Simulation summary

| Compound | Case | Theory | Remark | Result |
|---|---|---|---|---|
| initially bare Ni(111), after adsorbing 4.8 S per nm² | 0.62 nm² cell | RPBE//r2SCAN+rVV10 | its electronic state is in doubt; r2SCAN+rVV10 missed its lab check on level shifts | vacuum level relative to the Fermi level 5.20 eV; ΔΦ relative to the unmodified surface 0.29 eV |
| a free-standing (01-12) film of 7 cation layers cut from α (corundum, R-3c) Al2O3 | indexed on a 4.8 × 4.8 × 13.0 Å cell, bare | PBEsol on r2SCAN+rVV10 geometries | not checked against measurements | surface energy σ (mean of both faces) 2.2 J/m²; energy relative to the bulk α (corundum, R-3c) phase 482.0 meV per cation; size of the vacuum-level shift from one face to the other 1.78 eV |